Calculated properties

InGaZnO4 in a low-density amorphous state at 5.53 g/cm³, O atom (bonded to 1 In, 1 Ga and 1 Zn; 3.36 Å from the defect) at an O vacancy holding one H (charge +1; as H on metal; the missing O was bonded to 3 Ga and 1 Zn; nearest metals Ga at 2.1 Å, Zn at 2.2 Å, Ga at 2.4 Å, Ga at 2.5 Å and Ga at 3.1 Å) by r²SCAN (remark: such values missed their lab check; a learned potential made the glass; the structure isn't a minimum in HSE06) -> C_Q(¹⁷O) 4.03 MHz, EFG asymmetry parameter η 0.09